DFT results

We ran HSE06 on NbIrSn [F-43m] and found that its computed band gap is 1.33 eV.
We ran EAM (force field) on Ta3MoCo2 [Fmm2] (remark: without LO-TO splitting) and found that its top optical phonon is 316 cm-1.
When Y2InO [R-3m] is calculated with HSE06, the computed band gap is 0.00 eV.
We ran HSE06 on Pb5S2Se2Te [R3m] (+2% uniaxial strain along [0001]) and found that its computed smallest direct gap is 0.973 eV, its energy relative to the unstrained cell is 1.554 meV/atom and its uniaxial stress, positive in tension is 0.766 GPa.
We ran r²SCAN on ordered In0.25Al0.75N [Amm2] and found that its longest distance from N to its first shell of neighbours is 2.110 Å.
We ran PBEsol on RbAsS2 [Cc] (+2% equibiaxial strain in (010)) and found that its lowest optical phonon at the zone centre (negative if imaginary) is 29.62 cm⁻¹, its mean electronic relative permittivity is 4.283 and its long-wavelength refractive index (mean over directions) is 2.069.
When FrAgCu2Se2 [C2/m] (-2% equibiaxial strain in (010)) is calculated with PBEsol, the lowest optical phonon at the zone centre (negative if imaginary) is 44.93 cm⁻¹, the mean electronic relative permittivity is 5.719 and the long-wavelength refractive index (mean over directions) is 2.391.
We ran PBEsol on HSE06 bands + spin-orbit coupling on YTeH [P63/mmc] and found that its electron mobility at 300 K (mean over directions) is 115.3 cm²/(V s), its electron mobility at 300 K (in the basal plane) is 113.7 cm²/(V s), its electron mobility at 300 K (along c) is 118.5 cm²/(V s), its hole mobility at 300 K (mean over directions) is 142.4 cm²/(V s), its hole mobility at 300 K (in the basal plane) is 183.4 cm²/(V s) and its hole mobility at 300 K (along c) is 60.32 cm²/(V s).
When MnBeZn2O4 [I-42m] is calculated with PBEsol, the volume is 10.5 Å³/atom.
We ran r2SCAN0 on In3Al2AsSb4 [R3m] (-2% equibiaxial strain in (10-10)) and found that its computed band gap is 1.08 eV.
When Ca2SiGeO6 [Fm-3m] is calculated with r²SCAN, the static permittivity is 24.5.
When BaO4Br2 [Ccce] is calculated with PBEsol, the static permittivity is 6.7.